Calculated properties

Calculations on CsLuF₄ (R-3m) with GGA-PBE (remark: doubtful) yield a minimum optical phonon frequency ω_min at the Γ point (imaginary modes negative) of 40.06 cm⁻¹.
With MEAM (force field), we obtain for TiCo (Pm-3m) (-0.75% biaxial strain in the (001) plane) a minimum optical phonon frequency ω_min at the Γ point (imaginary modes negative) of 307.1 cm⁻¹.
Calculations on rhombohedral GeTe ((0001) plane strained biaxially by +1.6%, remaining dimensions unchanged) with PET-MAD-S 1.6 (machine-learned potential) yield a minimum optical phonon frequency ω_min at the Γ point (imaginary modes negative) of 103.3 cm⁻¹.
With GGA-PBE, we obtain for Ti2Si3C5 (R3m) (on the lattice of Zr2Si3C5) a minimum optical phonon frequency ω_min at the Γ point (imaginary modes negative) of 85.79 cm⁻¹.
Calculations on a freestanding sheet of GaS (+1.2% equibiaxial in-plane strain) with GGA-PBE yield a minimum optical phonon frequency ω_min at the Γ point (imaginary modes negative) of 68.30 cm⁻¹.
With SevenNet-0 (machine-learned potential), we obtain for KTlF₄ (I4/mcm) a minimum optical phonon frequency ω_min at the Γ point (imaginary modes negative) of -45.45 cm⁻¹.
Calculations on 1T-TaSe₂ with rev-vdW-DF2 yield a minimum optical phonon frequency ω_min at the Γ point (imaginary modes negative) of 147.1 cm⁻¹.
With MACE-MPA-0 (machine-learned potential), we obtain for LaBiRu₂O₆ (R3) a minimum optical phonon frequency ω_min at the Γ point (imaginary modes negative) of 72.41 cm⁻¹.
Calculations on a freestanding sheet of SnSeTe (+1.2% equibiaxial in-plane strain) with MACE-MPA-0 (machine-learned potential) yield a minimum optical phonon frequency ω_min at the Γ point (imaginary modes negative) of 94.22 cm⁻¹.
With r²SCAN+D3(BJ), we obtain for 2H-WSe₂ a minimum optical phonon frequency ω_min at the Γ point (imaginary modes negative) of 22.49 cm⁻¹ and a mean clamped-ion dielectric constant of 11.82.
Calculations on GaAlP₂ (P3m1) (pressure: 2 GPa) with r²SCAN yield a minimum optical phonon frequency ω_min at the Γ point (imaginary modes negative) of 74.98 cm⁻¹.
With PET-OMat-S (machine-learned potential), we obtain for akimotoite (MgSiO₃) (-2% [0001] uniaxial strain) a minimum optical phonon frequency ω_min at the Γ point (imaginary modes negative) of 281.2 cm⁻¹.
Calculations on Ir2P (Fm-3m) with GGA-PBEsol yield a minimum optical phonon frequency ω_min at the Γ point (imaginary modes negative) of 184.2 cm⁻¹.
With GGA-PBEsol, we obtain for Ag₂InScO₄ (P-3m1) a minimum optical phonon frequency ω_min at the Γ point (imaginary modes negative) of 32.99 cm⁻¹ and a mean clamped-ion dielectric constant of 5.879.
With GGA-PBEsol, we obtain for a freestanding sheet of HfW₂S₃Se₃ a minimum optical phonon frequency ω_min at the Γ point (imaginary modes negative) of 62.14 cm⁻¹.
With GFN1-xTB (tight binding), we obtain for rock-salt AgCl (Fm-3m) (+1.6% biaxial strain in the (111) plane) a minimum optical phonon frequency ω_min at the Γ point (imaginary modes negative) of 114.7 cm⁻¹.